First-principles data

According to r²SCAN, Rh2SrZn5 (Immm) has a Sr 4d PDOS at EF (states/eV/Sr atom) of 0.49, a Rh 4d PDOS at EF (states/eV/Rh atom) of 0.38 and a Zn 3d PDOS at EF (states/eV/Zn atom) of 0.008.
At the r²SCAN level, C14 Ru2Yb shows an Yb 5d PDOS at EF (states/eV/Yb atom) of 0.29, an Yb 4f PDOS at EF (states/eV/Yb atom) of 2.54 and a Ru 4d PDOS at EF (states/eV/Ru atom) of 1.07.
At the r²SCAN level, CuNbSe2 (P63mc) shows a Cu 3d PDOS at EF (states/eV/Cu atom) of 0.008, a Nb 4d PDOS at EF (states/eV/Nb atom) of 0.072 and a Se 4p PDOS at EF (states/eV/Se atom) of 0.008.
At the r²SCAN level, B4Mn3 (Immm) shows a Mn 3d PDOS at EF (states/eV/Mn atom) of 0.46 and a B 2p PDOS at EF (states/eV/B atom) of 0.093.
At the r²SCAN level, Ag2HfPd5 (I4/mmm) shows a Hf 5d PDOS at EF (states/eV/Hf atom) of 0.50, a Pd 4d PDOS at EF (states/eV/Pd atom) of 0.16 and an Ag 4d PDOS at EF (states/eV/Ag atom) of 0.064.
According to r²SCAN, Ru2SnGe (P4/mmm) has a Ru 4d PDOS at EF (states/eV/Ru atom) of 0.24, a Sn 5s PDOS at EF (states/eV/Sn atom) of 0.036, a Sn 5p PDOS at EF (states/eV/Sn atom) of 0.089, a Ge 4s PDOS at EF (states/eV/Ge atom) of 0.057 and a Ge 4p PDOS at EF (states/eV/Ge atom) of 0.041.
At the r²SCAN level, Fe17N3Nd2 (R-3m) shows a Nd 5d PDOS at EF (states/eV/Nd atom) of 0.25, a Fe 3d PDOS at EF (states/eV/Fe atom) of 0.31 and a N 2p PDOS at EF (states/eV/N atom) of 0.23.
At the r²SCAN level, Sn5Y (Pmmn) shows an Y 4d PDOS at EF (states/eV/Y atom) of 0.62, a Sn 5s PDOS at EF (states/eV/Sn atom) of 0.066 and a Sn 5p PDOS at EF (states/eV/Sn atom) of 0.33.
According to r2SCAN+rVV10, EuInS4Yb (Pnma) has a Eu 5d PDOS at EF (states/eV/Eu atom) of 0.033, a Eu 4f PDOS at EF (states/eV/Eu atom) of 3.97, an Yb 5d PDOS at EF (states/eV/Yb atom) of 0.018, an Yb 4f PDOS at EF (states/eV/Yb atom) of 3.89, an In 5s PDOS at EF (states/eV/In atom) of 0.009 and an In 5p PDOS at EF (states/eV/In atom) of 0.012.
At the r2SCAN+rVV10 level, AgBr5I (P-1) shows an Ag 4d PDOS at EF (states/eV/Ag atom) of 0.25, an I 5p PDOS at EF (states/eV/I atom) of 0.039 and a Br 4p PDOS at EF (states/eV/Br atom) of 0.16.
At the r2SCAN+rVV10 level, In5I5Br (C2/m) shows an In 5s PDOS at EF (states/eV/In atom) of 0.26, an In 5p PDOS at EF (states/eV/In atom) of 0.050, an I 5p PDOS at EF (states/eV/I atom) of 0.23 and a Br 4p PDOS at EF (states/eV/Br atom) of 0.11.
According to r²SCAN, Co2Ga3RhZr3 (P-62m) has a Zr 4d PDOS at EF (states/eV/Zr atom) of 0.61, a Co 3d PDOS at EF (states/eV/Co atom) of 0.57, a Rh 4d PDOS at EF (states/eV/Rh atom) of 0.66, a Ga 4s PDOS at EF (states/eV/Ga atom) of 0.020 and a Ga 4p PDOS at EF (states/eV/Ga atom) of 0.46.
According to r²SCAN, YHfRh (C2/m) has an Y 4d PDOS at EF (states/eV/Y atom) of 0.70, a Hf 5d PDOS at EF (states/eV/Hf atom) of 0.70 and a Rh 4d PDOS at EF (states/eV/Rh atom) of 0.19.
At the r²SCAN level, Co2CuHf4Ir (R-3m) shows a Hf 5d PDOS at EF (states/eV/Hf atom) of 0.47, a Co 3d PDOS at EF (states/eV/Co atom) of 0.14, an Ir 5d PDOS at EF (states/eV/Ir atom) of 0.086 and a Cu 3d PDOS at EF (states/eV/Cu atom) of 0.11.
According to r²SCAN, Au2Cu4Y3 (C2/m) has an Y 4d PDOS at EF (states/eV/Y atom) of 0.88, a Cu 3d PDOS at EF (states/eV/Cu atom) of 0.073 and an Au 5d PDOS at EF (states/eV/Au atom) of 0.061.
According to r²SCAN, CoMnZn2 (I4/mmm) has a Mn 3d PDOS at EF (states/eV/Mn atom) of 0.27, a Co 3d PDOS at EF (states/eV/Co atom) of 0.42 and a Zn 3d PDOS at EF (states/eV/Zn atom) of 0.009.
According to r²SCAN, Cr5FeIr6 (Immm) has a Cr 3d PDOS at EF (states/eV/Cr atom) of 0.91, a Fe 3d PDOS at EF (states/eV/Fe atom) of 0.55 and an Ir 5d PDOS at EF (states/eV/Ir atom) of 0.72.
According to r²SCAN, Ti3Fe2In (P4/mmm) has a Ti 3d PDOS at EF (states/eV/Ti atom) of 0.65, a Fe 3d PDOS at EF (states/eV/Fe atom) of 0.40, an In 5s PDOS at EF (states/eV/In atom) of 0.013 and an In 5p PDOS at EF (states/eV/In atom) of 0.18.
According to r²SCAN, Ba8Cu8O19 (P1) has a Ba 5d PDOS at EF (states/eV/Ba atom) of 0.019, a Cu 3d PDOS at EF (states/eV/Cu atom) of 0.27 and an O 2p PDOS at EF (states/eV/O atom) of 0.15.
At the r²SCAN level, Fe3Ir2Pd (P4/mmm) shows a Fe 3d PDOS at EF (states/eV/Fe atom) of 0.63, an Ir 5d PDOS at EF (states/eV/Ir atom) of 0.41 and a Pd 4d PDOS at EF (states/eV/Pd atom) of 0.25.
According to r²SCAN, CoIrNiV (Pmmm) has a V 3d PDOS at EF (states/eV/V atom) of 0.66, a Co 3d PDOS at EF (states/eV/Co atom) of 0.53, a Ni 3d PDOS at EF (states/eV/Ni atom) of 0.25 and an Ir 5d PDOS at EF (states/eV/Ir atom) of 0.27.
At the r²SCAN level, K3CaIr2O9 (P63/mmc) shows a Ca 3d PDOS at EF (states/eV/Ca atom) of 0.087, an Ir 5d PDOS at EF (states/eV/Ir atom) of 0.99 and an O 2p PDOS at EF (states/eV/O atom) of 0.35.
According to r²SCAN, GeIr4MgZn2 (P4/mmm) has an Ir 5d PDOS at EF (states/eV/Ir atom) of 0.30, a Zn 3d PDOS at EF (states/eV/Zn atom) of 0.016, a Ge 4s PDOS at EF (states/eV/Ge atom) of 0.016 and a Ge 4p PDOS at EF (states/eV/Ge atom) of 0.14.
According to r²SCAN, AsCu14Pd (Amm2) has a Pd 4d PDOS at EF (states/eV/Pd atom) of 0.28, a Cu 3d PDOS at EF (states/eV/Cu atom) of 0.12, an As 4s PDOS at EF (states/eV/As atom) of 0.083 and an As 4p PDOS at EF (states/eV/As atom) of 0.53.
At the r²SCAN level, Hf2FeZn (P4/mmm) shows a Hf 5d PDOS at EF (states/eV/Hf atom) of 0.69, a Fe 3d PDOS at EF (states/eV/Fe atom) of 0.53 and a Zn 3d PDOS at EF (states/eV/Zn atom) of 0.021.
At the r²SCAN level, Ag7Zn3Al2 (P-1) shows an Ag 4d PDOS at EF (states/eV/Ag atom) of 0.040, a Zn 3d PDOS at EF (states/eV/Zn atom) of 0.006 and an Al 3p PDOS at EF (states/eV/Al atom) of 0.41.
At the r²SCAN level, Nb6MnGa2 (P-62m) shows a Nb 4d PDOS at EF (states/eV/Nb atom) of 0.75, a Mn 3d PDOS at EF (states/eV/Mn atom) of 0.95, a Ga 4s PDOS at EF (states/eV/Ga atom) of 0.014 and a Ga 4p PDOS at EF (states/eV/Ga atom) of 0.19.
At the r²SCAN level, Sc2Pd7Au3 (Fmmm) shows a Sc 3d PDOS at EF (states/eV/Sc atom) of 0.32, a Pd 4d PDOS at EF (states/eV/Pd atom) of 0.18 and an Au 5d PDOS at EF (states/eV/Au atom) of 0.11.
According to r²SCAN, Al4Ga3MgSr2 (P-4m2) has a Sr 4d PDOS at EF (states/eV/Sr atom) of 0.22, a Ga 4s PDOS at EF (states/eV/Ga atom) of 0.026, a Ga 4p PDOS at EF (states/eV/Ga atom) of 0.17 and an Al 3p PDOS at EF (states/eV/Al atom) of 0.19.
According to r²SCAN, V2W5 (C2/m) has a V 3d PDOS at EF (states/eV/V atom) of 0.51 and a W 5d PDOS at EF (states/eV/W atom) of 0.26.
According to r²SCAN, BaGa3Pd2 (Cmcm) has a Ba 5d PDOS at EF (states/eV/Ba atom) of 0.49, a Pd 4d PDOS at EF (states/eV/Pd atom) of 0.27, a Ga 4s PDOS at EF (states/eV/Ga atom) of 0.033 and a Ga 4p PDOS at EF (states/eV/Ga atom) of 0.44.
At the r²SCAN level, Co2InY3 (P4/mmm) shows an Y 4d PDOS at EF (states/eV/Y atom) of 0.44, a Co 3d PDOS at EF (states/eV/Co atom) of 0.22, an In 5s PDOS at EF (states/eV/In atom) of 0.018 and an In 5p PDOS at EF (states/eV/In atom) of 0.35.